Simulation summary

Within EV93, Ba1 Fe1 P2 Rh1 in I4̄m2 (+1% strain applied along the [001] axis) is found to have a density of states within about 0.2 eV of the Fermi level of 0.371 states/eV per atom.
Within PBEsol, CrNi2 in P63/mmc (on the lattice of CrRh2) is found to have a density of states within about 0.2 eV of the Fermi level of 1.683 states/eV per atom, a spin polarisation near the Fermi level of -12.50 % and a largest spin moment on one atom of 0.309 μB.
Within PBEsol+SOC, Mn5 Si1 in Cmmm (under an applied pressure of 8 GPa) is found to have a density of states within about 0.2 eV of the Fermi level of 1.200 states/eV per atom, a largest spin moment on one atom of 2.039 μB and a largest orbital moment on one atom, in size of 0.007 μB.
Cu1 Rh2 W1 in Pmmm was studied in r2SCAN, where its density of states within about 0.2 eV of the Fermi level equals 0.493 states/eV per atom, its mean Fermi velocity equals 6.208 10⁵ m/s, its Drude plasma energy (mean over directions) equals 6.342 eV and its resistivity times mean free path, ρλ (mean over directions) equals 8.205 10⁻¹⁶ Ω m².